First-principles data

According to r²SCAN+rVV10, triclinic C$_7$H$_9$ClN$_4$O$_2$ (P$\bar{1}$, no. 2) has a hole effective mass along the a axis of 6.0 m0, an effective mass of holes at 2° to the ac-plane normal of 18 m0 and a hole eff. mass (8° from ab-plane normal) of 41 m0.
At the DFT (r2SCAN) level, RbTlGeO2S (P-1) shows an effective hole mass along a direction 7° from the a axis of 0.24 m0, an effective mass of holes at 7° to the ac-plane normal of 6.4 m0 and a hole eff. mass (8° from ab-plane normal) of 35 m0.
At the DFT (r2SCAN) level, triclinic Gd$_3$CuO$_6$ (P$\bar{1}$, no. 2) shows a hole effective mass along b of 0.83 m0, a valence-band hole effective mass at an angle of 3° to the reciprocal axis a* of 12 m0 and a hole effective mass at 3° from the c axis of 20 m0.
According to r²SCAN+rVV10, orthorhombic Na$_4$AgBr$_5$ (Immm, no. 71) has a hole effective mass along b of 0.49 m0 and a hole effective mass along the a axis of 13 m0.
According to DFT (r2SCAN), tetragonal RbKGa$_3$ (I4/mmm, no. 139) has an effective hole mass parallel to the ab plane of 0.58 m0 and a hole effective mass along c of 15 m0.
According to DFT (r2SCAN), monoclinic RbNb(AsO$_4$)$_2$ (C2/m, no. 12) has a hole effective mass along a direction 19° from [10$\bar{1}$] of 3.0 m0, a hole effective mass along b of 5.0 m0 and a hole effective mass along a direction 18° from [101] of 13 m0.
At the r²SCAN+U level, triclinic K$_2$Co$_2$PaO$_6$ (P1, no. 1) shows an effective hole mass along a direction 6° from the a axis of 1.9 m0 and an effective mass of holes at 18° to the ac-plane normal of 31 m0.
At the DFT (r2SCAN) level, tetragonal Ag$_3$SbS$_4$ (I$\bar{4}$2m, no. 121) shows an effective hole mass parallel to the ab plane of 0.99 m0 and a hole effective mass along c of 0.76 m0.
At the r²SCAN+rVV10 level, tetragonal CaLa$_2$Se$_4$ (I$\bar{4}$2d, no. 122) shows an effective hole mass parallel to the ab plane of 0.76 m0 and a hole effective mass along c of 1.2 m0.
At the r²SCAN+rVV10 level, triclinic RbPuGeS$_4$ (P$\bar{1}$, no. 2) shows an effective mass of holes at 10° to the ac-plane normal of 14 m0 and an effective hole mass along a direction 10° from the a axis of 48 m0.
According to r²SCAN+rVV10, monoclinic C$_{17}$H$_{17}$N$_3$O$_2$S (P2$_1$, no. 4) has an effective hole mass along a direction 2° from the a axis of 10 m0 and a hole effective mass along b of 17 m0.
At the r²SCAN+rVV10 level, tetragonal UOAt (P4/nmm, no. 129) shows an effective hole mass parallel to the ab plane of 2.6 m0 and a hole effective mass along c of 40 m0.
At the r²SCAN+U level, Cs2CrP3O10 (P21/c) shows a hole eff. mass (2° from ab-plane normal) of 12 m0.
According to DFT (r2SCAN), triclinic Hf$_3$ZrO$_8$ (P1, no. 1) has a hole eff. mass (4° from ab-plane normal) of 1.2 m0, a hole effective mass at 4° from the b axis of 2.7 m0 and a valence-band hole effective mass at an angle of 3° to the reciprocal axis a* of 7.2 m0.
At the r²SCAN+U level, trigonal TlW$_2$MoO$_8$ (P$\bar{3}$m1, no. 164) shows an effective hole mass parallel to the ab plane of 2.1 m0.
According to r²SCAN+rVV10, tetragonal FrCdP (P4/nmm, no. 129) has an effective hole mass parallel to the ab plane of 0.40 m0 and a hole effective mass along c of 16 m0.
At the r²SCAN+rVV10 level, monoclinic Rb$_2$(HTe)(SeH) (Pm, no. 6) shows a valence-band hole effective mass at an angle of 20° to the reciprocal axis a* of 1.4 m0, a hole effective mass along b of 1.4 m0 and a hole effective mass at 20° from the c axis of 1.5 m0.
According to r²SCAN+rVV10, hexagonal ScHCl$_2$ (P6$_3$/mmc, no. 194) has an effective hole mass parallel to the ab plane of 1.7 m0 and a hole effective mass along c of 0.89 m0.
According to r²SCAN+rVV10, monoclinic NaPbBiS$_3$ (P2$_1$/m, no. 11) has a valence-band hole effective mass at an angle of 11° to the reciprocal axis a* of 0.58 m0, a hole effective mass along b of 1.6 m0 and a hole effective mass at 11° from the c axis of 2.2 m0.
At the r²SCAN+rVV10 level, PuIBrF (R3m) shows an effective hole mass parallel to the ab plane of 7.6 m0 and a hole effective mass along c of 45 m0.
According to DFT (r2SCAN), norbergite (Mg$_3$SiO$_4$F$_2$) has a hole effective mass along the a axis of 2.4 m0, a hole effective mass along b of 3.6 m0 and a hole effective mass along c of 14 m0.
According to r²SCAN+U, trigonal SnVSbO$_6$ (P$\bar{3}$1c, no. 163) has an effective hole mass parallel to the ab plane of 3.7 m0.
According to r²SCAN+U+rVV10, falottaite (MnC2O4·3H2O) has a hole effective mass along c of 29 m0.
At the r²SCAN+U+rVV10 level, triclinic CsKTi$_2$Br$_8$ (P$\bar{1}$, no. 2) shows a hole effective mass along a direction 10° from [11$\bar{1}$] of 6.8 m0, a hole effective mass along a direction 29° from [111] of 9.3 m0 and a hole effective mass along a direction 25° from [1$\bar{1}$1] of 19 m0.